{"compound": "Sb at the Σ5 symmetric tilt grain boundary on the (210) plane with [001] tilt axis in fcc Cu", "system": "one solute atom per 0.86 nm²", "method": "r2SCAN", "remark": "not checked against measurements", "FS segregation energy with the solute in its most stable site on either fracture surface, substitutional site in bulk Cu as zero (negative = bound) [eV]": -2.38}